Computed values

PET-OMat-S (machine-learned potential) gives a (100)-oriented surface of Co1 Cu1 [C2/m, no. 12] (4.0 Å thick film) a surface energy γ of 1.8 J m⁻².

MACE-MPA-0+D3(BJ) (machine-learned potential) predicts that a (10-10)-oriented surface of O1 Zn1 (5.6 Å thick film) has a surface energy γ of 1.1 J m⁻².

PET-MAD-S 1.6 (machine-learned potential) gives a (110)-oriented surface of fluorite-type TiH2 (14.1 Å thick film) a surface energy γ of 1.5 J m⁻².

PBE predicts that a (110)-oriented surface of Cr1 Fe1 Nb2 [P4/mmm, no. 123] (8.6 Å thick film) (remark: doubtful: it includes the strain energy of another functional's geometry) has a surface energy γ of 2.4 J m⁻².

BLYP predicts that a (100)-oriented surface of Co1 Ge2 Ni1 [Pmn21, no. 31] (6.8 Å thick film) (remark: doubtful: it includes the strain energy of another functional's geometry) has a surface energy γ of 1.1 J m⁻².

PBEsol predicts that a (11-20)-oriented surface of Pt1 Se1 Te1 [P3m1, no. 156] (5.9 Å thick film) has a surface energy γ of 0.9 J m⁻².

PET-OMat-S (machine-learned potential) predicts that a (100)-oriented surface of Ge4 S3 Se5 [C2, no. 5] (5.1 Å thick film) has a surface energy γ of 0.1 J m⁻².

PET-OMAD-S (machine-learned potential) predicts that the (010) surface of FeSbS [P21/c] (5.8 Å film) has a surface energy γ of 1.0 J m⁻².

PBE predicts that a (010)-oriented surface of Al2 As1 Ga1 Sb2 [Imm2, no. 44] (12.7 Å thick film) (remark: doubtful: it includes the strain energy of another functional's geometry) has a surface energy γ of 0.6 J m⁻².

PET-OMat-S (machine-learned potential) gives a (110)-oriented surface of Al2 Cu1 Mn1 [P4/mmm, no. 123] (5.9 Å thick film) a surface energy γ of 1.5 J m⁻².

LDA predicts that a (0001)-oriented surface of ilmenite-type MgGeO3 [R-3, no. 148] (13.9 Å thick film) (remark: doubtful: it includes the strain energy of another functional's geometry) has a surface energy γ of 1.3 J m⁻².

PBEsol predicts that a (11-20)-oriented surface of Cl1 Mg2 P1 [P3m1, no. 156] (7.9 Å thick film) (remark: doubtful: it includes the strain energy of another functional's geometry) has a surface energy γ of 0.6 J m⁻².

SevenNet-l3i5 (machine-learned potential) gives a (001)-oriented surface of Ge1 O4 Sn1 [I41/a, no. 88] (5.5 Å thick film) a surface energy γ of 0.5 J m⁻².

r2SCAN gives a (11-20)-oriented surface of Ni1 O6 P2 [P-31m, no. 162] (9.0 Å thick film) (remark: not the ground state; doubtful: it includes the strain energy of another functional's geometry) a surface energy γ of 1.4 J m⁻².

PBE predicts that a (100)-oriented surface of N1 Ti1 Zr1 [Pmn21, no. 31] (7.9 Å thick film) has a surface energy γ of 2.2 J m⁻².

PBE predicts that a (110)-oriented surface of Ag2 Ga1 Li1 [Fm-3m, no. 225] (6.6 Å thick film) (remark: doubtful: it includes the strain energy of another functional's geometry) has a surface energy γ of 0.9 J m⁻².

WC gives a (0001)-oriented surface of Cd2 P2 Sr1 [P-3m1, no. 164] (22.0 Å thick film) (remark: doubtful: it includes the strain energy of another functional's geometry) a surface energy γ of 0.5 J m⁻².

PBE gives a (11-20)-oriented surface of 2H-CuScO2 (4.8 Å thick film) (remark: doubtful: it includes the strain energy of another functional's geometry) a surface energy γ of 1.1 J m⁻².

PET-OMat-S (machine-learned potential) gives a (100)-oriented surface of Ge2 Hf1 Si2 Ti1 [C2, no. 5] (8.8 Å thick film) a surface energy γ of 1.4 J m⁻².

PET-OMAD-S (machine-learned potential) gives a (100)-oriented surface of Ni3 Sn1 [Pmmn, no. 59] (4.2 Å thick film) a surface energy γ of 1.5 J m⁻².

PBE predicts that a (110)-oriented surface of C1 Hf1 N1 Ti1 [P4/mmm, no. 123] (8.9 Å thick film) has a surface energy γ of 1.4 J m⁻².

PBEsol gives the (010) surface of In2AlP3 [Cc] (3.5 Å film) a surface energy γ of 0.6 J m⁻².

PBEsol gives a (11-20)-oriented surface of Al1 As2 Ga1 [P3m1, no. 156] (16.0 Å thick film) a surface energy γ of 0.7 J m⁻².

PET-OMat-S (machine-learned potential) gives a (100)-oriented surface of Ge1 Ni1 Pd1 Si1 [Pmn21, no. 31] (6.8 Å thick film) a surface energy γ of 1.2 J m⁻².

r2SCAN+rVV10 predicts that a (110)-oriented surface of bcc Ta (9.3 Å thick film) (remark: doubtful: it includes the strain energy of another functional's geometry) has a surface energy γ of 2.8 J m⁻². Experimentally, Ta (Im-3m) has a mean surface energy of 2.5 J/m² (solid at melting point).

PET-OMat-S (machine-learned potential) gives the (100) surface of AgAl3 [C2/m] (4.8 Å film) a surface energy γ of 0.6 J m⁻².

PET-OMAD-S (machine-learned potential) predicts that a (10-10)-oriented surface of Ca1 Cd1 Pb1 [P-62m, no. 189] (6.7 Å thick film) has a surface energy γ of 0.8 J m⁻².

PBEsol predicts that the (001) surface of CoNiSi4 [C2/m] (12.9 Å film) has a surface energy γ of 2.0 J m⁻².

PBEsol predicts that the (100) surface of HfZrN [Cmmm] (7.5 Å film) has a surface energy γ of 2.3 J m⁻².

PBEsol gives a (11-20)-oriented surface of Al1 As1 In2 Sb2 [P3m1, no. 156] (4.5 Å thick film) (remark: doubtful: it includes the strain energy of another functional's geometry) a surface energy γ of 0.5 J m⁻².

r2SCAN gives a (11-20)-oriented surface of Hf1 Se4 Zr1 [R-3m, no. 166] (5.0 Å thick film) (remark: doubtful: it includes the strain energy of another functional's geometry) a surface energy γ of -0.2 J m⁻².

LDA gives a (110)-oriented surface of Hf1 O4 Zr1 [I41/a, no. 88] (7.1 Å thick film) a surface energy γ of 1.4 J m⁻².